Simulation summary

heazlewoodite (Ni3S2), (0001) facet, 4.7 Å thick film
functional: PBE
work function Φ: 5.05 eV

Pt2STe (R3m), sheet, 2 layers
functional: PBE
remark: doubtful
work function Φ: 4.61 eV

NiZnSn2 (P-3m1, No. 164), (10-10) facet, 7.2 Å thick film
functional: PBEsol
work function Φ: 4.29 eV

HfPdBi (I4mm, No. 107), (110) facet, 7.2 Å thick film
functional: r²SCAN+SOC
work function Φ: 3.89 eV

Ti2CN (P4/mmm, No. 123), (110) facet, 8.6 Å thick film
functional: optB88-vdW
work function Φ: 3.86 eV

Mn2NiZn (P4/mmm, No. 123), (110) facet, 6.1 Å thick film
functional: PBEsol
work function Φ: 4.61 eV

antifluorite Mg2Sn, (110) facet, 11.9 Å thick film
functional: LDA
work function Φ: 4.10 eV

ZrWN2 (P-6m2, No. 187), (11-20) facet, 3.6 Å thick film
functional: PBEsol
work function Φ: 3.12 eV

MoN (I4/mmm, No. 139), (110) facet, 6.0 Å thick film
functional: PBE
work function Φ: 3.76 eV
observed: MoN (phase not stated): work function = 5.33 eV (capacitor top electrode material)

Ra, thin (110)-oriented layer, t ≈ 11 Å, outermost Ra atoms replaced with Ba
functional: PBEsol
work function Φ: 2.42 eV

WAl2 (Cmmm, No. 65), (100) facet, 5.5 Å thick film
functional: LDA
work function Φ: 4.60 eV

Pb4SnSe5 (R-3m), (010) surface, 6.4 Å film
functional: LAK
work function Φ: 4.02 eV